Simulation summary

DFT (PBE) predicts that IrRh [P4/mmm] (ε_biax = -2.25% in the (001) plane, all other strains zero) has a nearest-neighbor distance averaged over all atoms of 2.658 Å, a shortest Ir–X distance (X in the first shell) of 2.658 Å and a maximum first-shell bond length around iridium of 2.693 Å.
DFT (PBE) gives ordered Sc0.6In0.4N [I4/mmm] (uniaxially strained by +2.25% along [001], zero transverse strain) a nearest-neighbor distance averaged over all atoms of 2.272 Å, a shortest Sc–X distance (X in the first shell) of 2.239 Å and a maximum first-shell bond length around scandium of 2.388 Å.
DFT (PBEsol) predicts that PbSi5N8 [R-3m] (ε_biax = +4.5% in the (0001) plane, all other strains zero) has a nearest-neighbor distance averaged over all atoms of 1.914 Å, a shortest Pb–X distance (X in the first shell) of 2.186 Å and a maximum first-shell bond length around lead of 2.186 Å.
DFT (PBE) gives MnNiPI [P3m1] (using the MnZnPI cell parameters) a nearest-neighbor distance averaged over all atoms of 2.437 Å and a Ni-site bond length averaged over the 4 nearest neighbours of 2.312 Å.
DFT (PBEsol) predicts that Ni2ZrGeN4 [Cm] (on the lattice of Pb2ZrGeN4) has a nearest-neighbor distance averaged over all atoms of 1.871 Å and a Ni-site bond length averaged over the 3 nearest neighbours of 1.895 Å.
DFT (PBE) predicts that ordered Hf0.5Zr0.5O2 [P21/m] (applied [100]–[010] shear of +4.5%) has a nearest-neighbor distance averaged over all atoms of 2.061 Å, a shortest O–X distance (X in the first shell) of 2.047 Å and a maximum first-shell bond length around oxygen of 2.086 Å.
DFT (PBE) predicts that a 2D sheet of BiSb3Se6 has a nearest-neighbor distance averaged over all atoms of 2.816 Å, a thickness d from the bottommost to the topmost atom of 6.970 Å, a lattice parameter along the a axis of 4.085 Å, a b lattice parameter of 7.108 Å and an avg. 1NN shell distance (Se site) of 2.937 Å.
DFT (PBEsol) gives MnZn3 [P63/mmc] (uniaxially strained by +2% along [1-100], zero transverse strain) a nearest-neighbor distance averaged over all atoms of 2.632 Å, a shortest Mn–X distance (X in the first shell) of 2.628 Å and a maximum first-shell bond length around manganese of 2.726 Å.
DFT (PBEsol) gives Mn6ZnGeC2 [P4/mmm] (applied [100]–[001] shear of +4.5%) a nearest-neighbor distance averaged over all atoms of 2.028 Å, a shortest Zn–X distance (X in the first shell) of 2.656 Å and a maximum first-shell bond length around zinc of 2.820 Å.
DFT (PBEsol) gives a 2D sheet of TiSe2 (isotropic in-plane strain of -1.5%) a nearest-neighbor distance averaged over all atoms of 2.522 Å, a thickness d from the bottommost to the topmost atom of 3.156 Å, a shortest Se–X distance (X in the first shell) of 2.522 Å and a maximum first-shell bond length around selenium of 2.522 Å.
DFT (PBEsol) predicts that GeSi3O8 [P3] (+2.4% biaxial strain in the (0001) plane, other dimensions held) has a nearest-neighbor distance averaged over all atoms of 1.628 Å, a shortest Ge–X distance (X in the first shell) of 1.724 Å and a maximum first-shell bond length around germanium of 1.739 Å.
DFT (PBEsol) gives PdNiSi [P-62m] (uniaxially strained by +4.5% along [0001], zero transverse strain) a nearest-neighbor distance averaged over all atoms of 2.367 Å, a shortest Pd–X distance (X in the first shell) of 2.448 Å and a maximum first-shell bond length around palladium of 2.798 Å.
DFT (PBE) predicts that ordered In0.6Al0.4P [R3m] (ε_biax = +2.4% in the (0001) plane, all other strains zero) has a nearest-neighbor distance averaged over all atoms of 2.488 Å, a shortest In–X distance (X in the first shell) of 2.576 Å and a maximum first-shell bond length around indium of 2.610 Å.
DFT (PBEsol) gives CdNi3O4 [C2/m] (+0.75% shear strain between [100] and [001]) a nearest-neighbor distance averaged over all atoms of 2.080 Å, a shortest Ni–X distance (X in the first shell) of 2.016 Å and a maximum first-shell bond length around nickel of 2.160 Å.
DFT (PBEsol) gives Sr2ScReO6 [Fm-3m] (+2.25% biaxial strain in the (001) plane, other dimensions held) a nearest-neighbor distance averaged over all atoms of 2.141 Å, a shortest O–X distance (X in the first shell) of 1.932 Å and a maximum first-shell bond length around oxygen of 2.111 Å.
DFT (PBEsol) predicts that a 2D sheet of Pb3GeSSe7 has a nearest-neighbor distance averaged over all atoms of 2.657 Å, a lattice parameter along the a axis of 3.799 Å, a b lattice parameter of 13.22 Å and a Pb-site bond length averaged over the 6 nearest neighbours of 2.783 Å.
DFT (PBE) predicts that ordered Ga0.5Al0.5N [P3m1] (ε_biax = +3.6% in the (0001) plane, all other strains zero) has a nearest-neighbor distance averaged over all atoms of 1.956 Å, a shortest Ga–X distance (X in the first shell) of 1.989 Å and a maximum first-shell bond length around gallium of 2.008 Å.
DFT (r2SCAN) predicts that Ti5NbN6 [P-3m1] (uniaxially strained by +2.25% along [1-100], zero transverse strain) has a nearest-neighbor distance averaged over all atoms of 2.133 Å, a shortest Ti–X distance (X in the first shell) of 2.115 Å and a maximum first-shell bond length around titanium of 2.164 Å.
DFT (PBE) gives Cs2TlInF6 [Fm-3m] (using the Cs2TlFeF6 cell parameters) a nearest-neighbor distance averaged over all atoms of 2.390 Å and an In-site bond length averaged over the 6 nearest neighbours of 2.093 Å.
DFT (PBEsol) predicts that InGa3Al2N6 [P3m1] (ε_biax = +2% in the (11-20) plane, all other strains zero) has a nearest-neighbor distance averaged over all atoms of 1.963 Å, a shortest In–X distance (X in the first shell) of 2.089 Å and a maximum first-shell bond length around indium of 2.214 Å.
DFT (PBEsol) predicts that ordered AlAs0.125P0.375Sb0.5 [R3m] (uniaxially strained by +3% along [11-20], zero transverse strain) has a nearest-neighbor distance averaged over all atoms of 2.477 Å, a shortest P–X distance (X in the first shell) of 2.391 Å and a maximum first-shell bond length around phosphorus of 2.526 Å.
DFT (PBE) gives CdNiSe2 [R3m] (ε_biax = +1.6% in the (0001) plane, all other strains zero) a nearest-neighbor distance averaged over all atoms of 2.458 Å, a shortest Ni–X distance (X in the first shell) of 2.370 Å and a maximum first-shell bond length around nickel of 2.441 Å.
DFT (PBEsol) gives ZnHgSSe [R3m] (on the lattice of CdHgSSe) a nearest-neighbor distance averaged over all atoms of 2.493 Å and a Zn-site bond length averaged over the 4 nearest neighbours of 2.531 Å.
DFT (r2SCAN) predicts that BiRuO3 [R3c] (applied [0001]–[1-100] shear of +2.25%) has a nearest-neighbor distance averaged over all atoms of 2.111 Å, a shortest Ru–X distance (X in the first shell) of 2.040 Å and a maximum first-shell bond length around ruthenium of 2.084 Å.